Computed values

Sn5ZnO6 (Pmm2), +1% uniaxial strain along [010]; GLLB-SC; electron effective mass: 0.42 m_e